Calculated properties

Q: What does DFT-PBEsol give for Si substituting for Ge in Fe3Ge (Fm-3m) (1 in 8) (remark: doubtful)?
A: The M_tot per cell is 40.74 Bohr magnetons.

Task: estimate the DFT-r2SCAN result for the Hg(Al) defect (site 4 of 6) in monoclinic Al6P3As2Sb (#8) (1 in every 36 substituted) (remark: doubtful: the moment doesn't fit the electron count, so bands are partly filled on this k-mesh).
Answer: M_tot per cell 0.761 Bohr magnetons and maximum atom-resolved spin moment 0.064 Bohr magnetons

Task: estimate the DFT-PBEsol result for Si substituting for P in RbAlPH (P63mc) (1 in 18).
Answer: M_tot per cell 1 Bohr magnetons and maximum atom-resolved spin moment 0.317 Bohr magnetons

Q: What does rVV10 give for the Fe(Bi) defect (3-fold site) in laitakarite (Bi4Se3) (#166) (25% Fe-doped) (remark: doubtful: the moment doesn't fit the electron count, so bands are partly filled on this k-mesh)?
A: The M_tot per cell is 2.25 Bohr magnetons and the maximum atom-resolved spin moment is 2.478 Bohr magnetons.

Q: What does DFT (LDA) give for Mn substituting for Mg in Mg2PN3 (Cmc21) (1 in 16)?
A: The M_tot per cell is 5 Bohr magnetons and the maximum atom-resolved spin moment is 4.622 Bohr magnetons.

Task: estimate the AM05 result for the Pt(Ag) defect in tetragonal AgGaS2 (12.5% Pt-doped) (remark: doubtful: the moment doesn't fit the electron count, so bands are partly filled on this k-mesh).
Answer: M_tot per cell 0.852 Bohr magnetons and maximum atom-resolved spin moment 0.400 Bohr magnetons

Task: estimate the DFT-r2SCAN result for the Sb(Se) defect in tetragonal SrCuSeF (#129) (1 in every 8 substituted) (remark: doubtful).
Answer: M_tot per cell 0.333 Bohr magnetons and maximum atom-resolved spin moment 0.051 Bohr magnetons

Task: estimate the PBEsol+SOC result for the Zn(W) defect in rhombohedral Ba3W2O9 (#167) (1 in every 4 substituted).
Answer: M_tot per cell 3.996 Bohr magnetons, maximum atom-resolved spin moment 0.589 Bohr magnetons and largest single-atom μ_orb (magnitude) 0.011 Bohr magnetons